According to HSE06 on r2SCAN geometries, an O atom (bonded to 4 In at 2.09 to 2.25 Å) in amorphous In-Ga-Zn oxide (In:Ga:Zn = 10:1:1) (defect-free, quenched sample 3) (remark: such values missed their lab check; a learned potential made the glass) has a C_Q(¹⁷O) of -2.98 MHz.
At the one-shot HSE06 on r2SCAN+rVV10 orbitals and geometries level, an isolated slab with 6 metal-atom layers built from bulk ferroelectric Pca21 ZrO2 in the (001) orientation (P along [001], double-sided H2O adsorption (4 per face) with 1 H⁺ removed at P+ and re-adsorbed at P−, all per 27 Å² cell) (remark: not checked against measurements) shows a specific surface energy (mean of both faces, relative to the crystal and free H2O at 0 K) of -0.7 J/m^2, an excess energy over the bulk monoclinic (P21/c) polymorph and free H2O molecules at 0 K of -135.2 meV per cation and a ΔE_bulk of the parent phase relative to the m-phase (P21/c) of 62.4 meV per cation.
According to r2SCAN, the Ta–vacancy pair (Ta_Ru–v_Ru) in hcp Ru (at the energy minimum of the migration path) (remark: a rival form or path lies close; the same calculation in PBEsol missed its lab check) has a lowest principal elastic dipole moment (positive sign: defect expands the lattice) of -2.7 eV, a P2, elastic dipole tensor eigenvalue with P1 ≤ P2 ≤ P3 (positive for expansion) of -1.1 eV and a maximum eigenvalue of the elastic dipole tensor Pij (positive = expansive) of 2.7 eV.
According to rev-vdW-DF2//r2SCAN+rVV10, the reaction Hf(CO)* + 4 F* → Hf vacancy + HfF4(CO)(g) at a top Hf atom (originally bonded to 5 F and 1 O) on non-crystalline HfO2 with 6.7 F atoms per square nanometre (cell area 1.19 nm²) (remark: not checked against measurements; a state may be metastable; one patch of a glass that a learned potential made; the surface is metastable, as it has a lower form) has an etch product desorption energy of 3.32 eV.
At the r2SCAN+rVV10 level, polar orthorhombic (Pca21) ZrO2 with Al on 6.25% of the cation sites and Ta on 6.25% of the cation sites (stress-free, one quasi-random Zr28Al2Ta2O64 cell, uniform polarization reversal with oxygen crossing the cation planes, through Pbcm) shows a volume per cation site at the transition state of 32.52 Å³ and a calculated band gap (at the transition state) of 4.0 eV.
At the transition-state theory on r2SCAN+rVV10 (no better than guessing on published processes) level, the initial uptake of HfCl4 after the inhibitor 3-hexyne (100 Pa; a full layer wherever it stays) on clean Cu(111) surface versus an a-TiO2 surface with 4.1 OH groups per nm² (precursor partial pressure 10 Pa) (remark: this method missed its lab check on sticking probabilities; first steps on ideal surfaces, not a film's selectivity; one patch of a glass that a learned potential made; the limits are for a further step that takes 1 s or no time; this approach missed its lab check on selectivity; uptake on Cu(111) is rough; uptake on TiO2 is rough) shows a lower limit of log_10[R_uptake(Cu(111))/R_uptake(TiO2)] at 250 °C of -10.5, a lower limit of log_10[R_uptake(Cu(111))/R_uptake(TiO2)] at 350 °C of -11.3, an upper estimate of log10 of the uptake rate on Cu(111) relative to TiO2 at 250 °C of -0.1 and an upper estimate of log10 of the uptake rate on Cu(111) relative to TiO2 at 350 °C of -0.3.
According to harmonic transition-state theory on optB88-vdW//rev-vdW-DF2, the reaction Rh(CH2CHCHCH2)(Cp)* + H* → Rh(CH2CHCHCH2)* + CpH* on Rh(211) (remark: the same calculation in rev-vdW-DF2 missed its lab check on barriers; the path may rise further; only an estimate, as no saddle converged) has a log₁₀(k1/s⁻¹), forward step, per site with θ = 1 for each adsorbed reactant, T = 200 °C of -8.0, a log₁₀(k1/s⁻¹), forward step, per site with θ = 1 for each adsorbed reactant, T = 300 °C of -4.3, a log₁₀(k1/s⁻¹), forward step, per site with θ = 1 for each adsorbed reactant, T = 400 °C of -1.7 and a log10 of the reverse rate coefficient in s⁻¹ per surface site at 300 °C, for unit coverages of the reacting species of -11.1.
According to HSE06 on r2SCAN geometries, an O atom (bonded to 3 In and 1 Zn; 3.20 Å from the defect) at an O vacancy (charge +2; the missing O was bonded to 1 In and 2 Zn; nearest metals Zn at 2.2 Å, In at 2.6 Å, Zn at 2.9 Å, Zn at 3.2 Å and In at 3.2 Å) in a-In–Ga–Zn–O with cation ratio In:Ga:Zn = 3:1:2 (remark: such values missed their lab check; a learned potential made the glass) has a C_Q(¹⁷O) of 3.07 MHz.
At the HSE06 on r2SCAN geometries level, an O atom (bonded to 2 In and 2 Ga; 3.12 Å from the defect) at an O vacancy holding one H (charge -1; as H on metal; the missing O was bonded to 2 In, 1 Ga and 1 Zn; nearest metals In at 2.1 Å, Ga at 2.1 Å, Zn at 2.2 Å, In at 2.3 Å and Zn at 3.3 Å) in am-InGaZnO4 (remark: such values missed their lab check; a learned potential made the glass; it may ionize in a larger cell; metals trap two of the electrons, and in HSE06 such forms are almost never as stable as charge +1) shows a C_Q(¹⁷O) of -3.01 MHz.
At the r2SCAN level, Ga and La co-doped wurtzite AlN (8.33% and 8.33% of cation sites, respectively) (cell and ions relaxed to zero stress, single Al40Ga4La4N48 SQS cell) (remark: the same calculation in r2SCAN+rVV10 missed its lab check) shows an optical dielectric constant normal to the c-axis of 4.79 and an optical dielectric constant along the c-axis of 4.89.
According to optB88-vdW//r2SCAN+rVV10, hexanethiol adsorbed on amorphous Al2O3 surface with an OH density of 7.2 nm⁻² (supercell area of 1.11 nm²) (remark: not checked against measurements; crowded by its periodic images; one patch of a glass that a learned potential made; the slab has a lower form) has a molecular adsorption energy, E(surface + molecule) − E(surface) − E(molecule) of -1.34 eV.
At the HSE06 on r2SCAN geometries level, β-Ga2O3 (C2/m) with Si on 8.33% of the Ga sites (3.2×10²¹ cm⁻³) (periodic array of neutral dopants, site beside 4 O, at the undoped r2SCAN lattice, no spin-orbit coupling) (remark: this method missed its lab check) shows an increase in the optical gap ΔEg,opt (undoped host, rigid bands, equal electron density) of 1.958 eV, a m*_opt (undoped host, rigid bands, same electron concentration) of 0.564 m0 and an unscreened plasmon energy of the undoped host at matched electron density in the rigid-band approximation (RBA) of 2.78 eV.
At the PBEsol ΔSCF on r2SCAN geometries level, C on Si's site next to Ga on Si's site in alpha-quartz SiO2 [P3221] (charge -1, atom: O with 1 C at 1.33 Å and 1 Ga at 1.85 Å, 1.3 Å from the defect) (remark: such values missed their lab check) shows an O 1s binding energy shift with respect to the pristine bulk of -1.47 eV.
At the B3LYP-D4/C-PCM with no outer waters level, [Au(C2H4O2)(OH)(H2O)2]²⁺ dissolved in water (square planar, singlet, ligand bound by 1 carboxyl O, protonated at carboxyl O; ligand, in any protonation state: acetate) shows an oxygen–hydrogen bond length for the most positive hydrogen of 0.980 Å, a zero-point energy of 337.6 kJ mol⁻¹ and a coordination number of gold of 4.
According to r2SCAN+rVV10, one H2O molecule in TiO2 in non-crystalline form (most stable site in a single supercell, center 2.18 Å from the nearest unperturbed host atom, shortest guest–host distance d(H–O) = 1.60 Å, static) (remark: a learned potential made the glass; for the intact gas, which may also react with the glass) has a 7th highest harmonic frequency of the guest (host atoms fixed) of 420 cm⁻¹, a 8th highest harmonic frequency of the guest (host atoms fixed) of 290 cm⁻¹ and a 9th highest harmonic frequency of the guest (host atoms fixed) of 260 cm⁻¹.
At the transition-state theory on r2SCAN+rVV10 level, a single rhodium adatom at an A-type step, with its square microfacet, on Cu(111) (remark: this method missed its lab check on barriers; the adatom is metastable, as it's lower once it enters or rearranges the surface; only a scale, as the barrier is under 3 kT) shows a terrace hopping rate per path at 25 °C of 1.6e+11 s⁻¹, a terrace hopping rate per path at 100 °C of 2.7e+11 s⁻¹, a terrace hopping rate per path at 250 °C of 4.9e+11 s⁻¹ and a terrace hopping rate per path at 400 °C of 6.9e+11 s⁻¹.
According to r2SCAN+rVV10, layered hexagonal (held flat) GaN with Sc on 8.33% of the cation sites (clamped to the wurtzite phase's (0001) plane at +1% biaxial strain, one quasi-random Ga44Sc4N48 cell) has a CN_eff(Ga) of 3.1, an average first-shell bond length of Ga of 1.865 Å, a CN_eff(Sc) of 4.2, an average first-shell bond length of Sc of 2.056 Å, a CN_eff(N) of 3.1 and an average first-shell bond length of N of 1.875 Å.
According to r2SCAN+rVV10, lone palladium atom on a free-standing one-layer 1H-MoS2 membrane with a small pore of two neighbouring missing S columns (remark: not checked against measurements) has an out-of-plane migration barrier through the layer from the landing site of 2.58 eV.
According to optB88-vdW//rev-vdW-DF2, Mo8P5 [Pm] (remark: not checked against measurements) has a harmonic formation enthalpy at 298 K relative to solid Mo and black P of -0.451 eV atom⁻¹.
According to r2SCAN+rVV10 on r2SCAN geometries, an additional In atom in carbon-doped oxide (SiCOH) with one methyl per Si atom (in charge state +2, EF = (E_VBM + E_CBM)/2, averaged over the most favourable site per cell) (remark: not checked against measurements; the glass is a bond-switching model) has a solution energy with respect to elemental bulk In of 4.63 eV and a solution energy relative to a free In atom of 1.98 eV.
At the r2SCAN+rVV10 level, an isolated slab with 8 metal-atom layers built from bulk ferroelectric Pca21 Hf0.5Zr0.5O2 in the (101) orientation (polar axis c, Hf and Zr in alternate planes, at +3% biaxial strain, with 1 × (OH⁻ added on the positive face and H⁺ added on the negative face) per 39 Å² cell) (remark: not checked against measurements; includes the effect of the field from its faces' net charge) shows an excess energy per surface area (mean of both faces, relative to the equally strained crystal and free H2O at 0 K) of 1.447 J/m², an energy relative to the bulk monoclinic (P21/c) phase without strain and free H2O at 0 K of 543.3 meV per cation and an E_ads per charge pair put on the faces of the bare film by taking up H2O (negative if favourable) of -2.630 eV.
According to HSE06, Be on C's site in 4H-SiC [P63mc] (4H polytype, quasi-cubic (k) C site, charge +4, Be relaxed off the site, like an interstitial beside a vacancy) (remark: from a small supercell, whose images affect the defect strongly) has a d(Be–Si) for the 6th closest Si atom among the neighbours of Be and of its initial site of 2.41 Å, a Be–Si bond-stretching force constant (6th closest Si atom among the neighbours of Be and of its original site) of 2.8 eV/Å², a d(Be–Si) for the 7th closest Si atom among the neighbours of Be and of its initial site of 4.01 Å and a Be–Si bond-stretching force constant (7th closest Si atom among the neighbours of Be and of its original site) of 1.2 eV/Å².
At the PBE0-D3(BJ)//ωB97X-D3(BJ) level, the gas-phase protolysis Al(CH3CH(CH3)O)(CH3)2 + HI → Al(CH3)2I + CH3CH(CH3)OH shows an enthalpy change from reactants to products at 298 K of -23.1 kJ mol⁻¹.
According to HSE06+rVV10 on r2SCAN+rVV10 geometries, one Mo atom on free-standing pristine monolayer h-BN, at 4% biaxial tension (where it lands, in a periodic sheet of 72 atoms) has a highest occupied eigenvalue aligned to the electrostatic vacuum potential on the atom's side of -4.41 eV and an E_LUMO vs. vacuum level on the side with the atom of -1.80 eV.
According to HSE06 on r2SCAN+rVV10 geometries, an Mg_Al–O_N complex at the 180° domain wall lying in the (21-30) plane of wurtzite AlN (IDB*-type boundary kinked every 2½ cells, advancing by displacement of its kinks, defect in the 0 charge state occupying (0.333, 0.667, 0) and (-0.333, 0.333, 0) of the non-polar parent structure's cell, 82 Å² of wall per defect) (remark: not checked against measurements) has an Ea for domain-wall motion past the defect (overall, easy direction) of 1.224 eV, a ΔE_barrier for the DW to pass the defect, overall, harder direction of 1.266 eV and an energy barrier for moving the defect-free domain wall over the same wall area of 1.011 eV.
According to r2SCAN with semicore states, an O atom (bonded to 2 Ga and 1 Zn at 1.85 to 2.04 Å) (the lower in coupling of 2 such) in amorphous In-Ga-Zn oxide (In:Ga:Zn = 1:3:2) (defect-free, quenched sample 7) (remark: such values missed their lab check; a learned potential made the glass) has a C_Q(¹⁷O) of 4.14 MHz.
At the B3LYP-D4/C-PCM with no outer waters level, aqueous-phase [Ba(C2H3O2)(H2O)7]+ (distorted dodecahedral, singlet, ligand bound by 1 carboxyl O; ligand, in any protonation state: acetate) shows a max. harmonic vib. freq. of 3850 cm⁻¹.
According to r2SCAN, an extra Sb atom in amorphous fluorosilicate glass (SiOF) with 7% F (Fermi level in the centre of the gap) (remark: not checked against measurements; the glass is a bond-switching model) has an equilibrium charge state of 0.00 e.
According to ωB97X-D3(BJ), gaseous Si(NCO)4⁻ (doublet, anion of: tetrakis(isocyanato)silane) has an E_ZPE of 1.484 eV.
At the r2SCAN+rVV10 level, a shorted capacitor of tetragonal (P4mm) PbTiO3 (001) between SrO-ended SrRuO3(001) electrodes (17 cation planes thick, ending in TiO2, cubic perovskite SrRuO3 strained to fit the film, abrupt single-domain model, with Sn in place of all the outermost cations at its top interface, polarized toward the top interface) (remark: not checked against measurements; sensitive to spin; a band edge is near the Fermi level in r2SCAN+rVV10, so carriers may spill into the film) shows an electric flux density D at mid-thickness of the film of 34.6 μC/cm².
According to r2SCAN+rVV10, a regular Si-Si bond near the interface of Si4O5N2 on Si(001) (1.0 Å into the Si from interface 1, total charge 0, reaction: Si-Si + H2O → Si-OH + H-Si) (remark: one path at one site in one model; not checked against measurements) has an activation barrier in the forward direction of 2.07 eV, a reverse energy barrier of 1.83 eV and an energy of reaction (final minus initial state) of 0.24 eV.
At the detailed balance with unit sticking on rev-vdW-DF2 level, SiCl2* on Si-terminated t-WSi2(112) (remark: this method missed its lab check on binding energies) shows a log10(k_des/s⁻¹) at 200 °C of -5.4, a log10(k_des/s⁻¹) at 300 °C of -1.5 and a log10(k_des/s⁻¹) at 400 °C of 1.2.